Calculated properties

Within LAK on r2SCAN geometries, Ge (Fd-3m) with Al on 3.12% of the Ge sites (1.4×10²¹ cm⁻³) (periodic array of neutral dopants, at the undoped r2SCAN lattice, no spin-orbit coupling, conduction band edge taken at L) (remark: not checked against measurements) is found to have an energy of the VBM above the Fermi level for the undoped host at the same hole concentration, assuming rigid bands of 0.486 eV and a D(E_F) for rigid bands of the pure host at matched hole density of 4.9e+21 per eV per cm³. A free-standing [001] NW (diameter 1.28 nm) of molybdenum disilicide (MoSi2) (space group I4/mmm, No. 139) (Mo25Si50 per period, 75 atoms in total) was studied in PBEsol on rescaled r2SCAN geometries (remark: this method missed its lab check on elements' work functions), where its work function Φ equals 4.35 eV.